DFT results

am-InGaZnO4, O atom (bonded to 1 In, 2 Ga and 1 Zn; 3.24 Å from the defect) at an O vacancy holding one H (charge -1; as H on metal; the missing O was bonded to 1 In, 1 Ga and 1 Zn; nearest metals In at 1.9 Å, Ga at 2.1 Å, Zn at 2.1 Å, Ga at 2.8 Å and Ga at 3.2 Å) | r2SCAN (remark: not checked against measurements; a learned potential made the glass; it may ionize in a larger cell; metals trap two of the electrons, and in HSE06 such forms are almost never as stable as charge +1; without the cell's charged background, about 0.2 eV higher per unit of positive charge; with the core hole its sign may differ) | initial-state O 1s binding-energy shift (relative to its element's mean in the defect-free film): 0.48 eV | initial-state O 1s binding-energy shift (relative to the same atom without the defect): 0.01 eV